{"compound": "the reaction Al(acac)(CH3)2* → Al(CH3)2* + acac* on Mo(321)", "system": "acac: acetylacetonate", "method": "rev-vdW-DF2", "length of the breaking Al-O bond in the transition state [Å]": 2.44, "magnitude of the TS imaginary frequency with the slab atoms held fixed [cm-1]": 74, "change in forward activation energy on including zero-point energy [eV]": -0.01}